First-principles data

aminated m-HfO2(001) surface, with 3.8 nm⁻² bridging NH2 and 3.8 nm⁻² bridging OH, recoil ejection of Hf(NH2) from the surface, outward-normal kick to the whole Hf(NH2) group incl. shared ligands, 5 Hf-O and 1 N-Hf bonds to the surface, Hf 2.15 Å below the highest atom, 1.06 nm² cell, 0 K, one trajectory, 14.65 eV recoil, departing fragment = kicked atoms plus ligands that stayed on them, minus any that broke away by r²SCAN molecular dynamics (remark: may be off, as the trajectory didn't conserve energy well) => rise of the departing fragment at 14.8 fs 0.55 Å, rise of the departing fragment at 29.8 fs 1.04 Å, rise of the departing fragment at 46.3 fs 1.52 Å, rise of the departing fragment at 65.8 fs 2.00 Å, rise of the departing fragment at 92.8 fs 2.52 Å, rise of the departing fragment at 128.8 fs 3.02 Å